Calculated properties

triclinic In5AsP3Sb (space group P1, No. 1) | HSE06 (remark: doubtful: it includes the strain energy of another functional's geometry) | energy of mixing from In5As4Sb and In5P4Sb in the I-4 structure: 1.174 meV/atom